| crystal | symmetry | functional | electronic density of states near the Fermi level (within about 0.4 eV) [states/eV per atom] |
|---|---|---|---|
| FeSn4 | P4/mcc | MS1 | 0.368 |